1. InP:Sc (F-43m, N_Sc = 6.1×10²⁰ cm⁻³, 3.12% of In sites), neutral dopant repeated periodically, cell clamped at the dopant-free r2SCAN+rVV10 lattice, SO coupling ignored: TASK on r2SCAN geometries (remark: not checked against measurements) mean energy of the Sc d level in the conduction band (above the valence band edge) 2.68 eV, bottom of the Sc d level in the conduction band (above the valence band edge) 2.45 eV, top of the Sc d level in the conduction band (above the valence band edge) 3.07 eV, filling of the Sc d level in the conduction band 0.0 %, share on Sc of the Sc d level in the conduction band 54 %